Simulation summary

Q: What does rev-vdW-DF2 give for the saddle point for N migration into the Al/Rh-terminated (110) surface of RhAl (5.3 N/nm² (4/cell), weakest-bound adatom, surface ↔ subsurface (≤ 2.15 Å deep), most stable site of each, rest on the surface) (remark: the highest saddle may be that of a move along the surface)?
A: The perpendicular height of nitrogen measured from the outermost atoms of the clean surface is 1.32 angstrom, the distance from the nitrogen atom to its nearest aluminum neighbor is 1.85 angstrom, the distance from the nitrogen atom to its nearest rhodium neighbor is 1.88 angstrom, the nearest-neighbor N–N distance between this atom and the rest of the layer is 3.05 angstrom and the Bader charge on N is -1.15 e.